monoclinic ZrO2 (#14), complex formed by the O vacancy and a N substitutional on O, charge 0, spin 1/2, on the O site with 4 Zr at a mean 2.21 Å and the O site with 3 Zr at a mean 2.09 Å, about C1 symmetry, nucleus: Zr with 5 O at 2.09 to 2.18 Å and 1 N at 2.12 Å, 4.14 Å from the atom with the most spin by DD-PBE0 on HSE06 geometries (remark: not checked against measurements) => quadrupole coupling eQVzz/h of ⁹¹Zr -63.7 MHz